DFT results

Formula, Space group, System, Theory, Work function [eV]
tetragonal LaY4Au5, #123, "(110) surface, 5.0 Å thick", HISS, 3.23
orthorhombic Zr2O, #58, "(110) surface, 11.4 Å thick", LDA, 3.61